First-principles data

crystal	symmetry	system	method	remark	result
S2Sc3Se2	C2/m	-	N12	-	calculated band gap 0.00 eV
Br2Hf2HgI2	C2/m	-	r2SCAN	doubtful	hole conductivity effective mass (directional harmonic mean) 1.041 mₑ
ordered CsCuClI0.5Br0.5	Amm2	-	HSE06	-	lowest zone-center optical phonon frequency (negative if imaginary) 36.59 cm^-1
GeAsSe	Pnna	-3% biaxial strain in the (001) plane	r2SCAN+D3(BJ)	-	energy relative to the unstrained structure 15.72 meV per atom; ⟨σ_∥⟩ (tension positive) -3.422 GPa
Cd2SnPbAs4	I-42m	-	HSE06	-	formation energy -0.11 eV per atom
LiN3	I4/mcm	-	PET-MAD-S 1.6 (machine-learned potential)	-	lowest zone-center optical phonon frequency (negative if imaginary) -145.1 cm^-1
ordered GaP0.75As0.25	P3m1	(11-20) biaxial strain, ε = -1%	SCAN+rVV10	-	energy relative to the unstrained structure 1.886 meV per atom; ⟨σ_∥⟩ (tension positive) -1.880 GPa
AlIn2P3	P6322	-	r2SCAN	-	D(E) averaged from about 0.4 eV below to about 0.4 eV above E_F 0.302 states/eV per atom; maximum zone-centre vibrational frequency of the computational cell 313.0 cm^-1
GaAl2B2P5	R3m	-	r2SCAN	-	hole conductivity effective mass (directional harmonic mean) 0.354 mₑ
Cd2MgHg2ZnS6	Cm	-2% biaxial strain in the (001) plane	PBEsol	doubtful	orientationally averaged electronic relative permittivity ε_r,∞ 6.876; zero-frequency electronic refractive index (directional average) 2.622
Al3CoIr2	P4/mmm	-	MS0	-	calculated band gap 0.00 eV
Si2Se3	R-3m	on the lattice of Ge2Se3	LDA	without LO-TO splitting	highest optical phonon frequency at Γ 385 cm^-1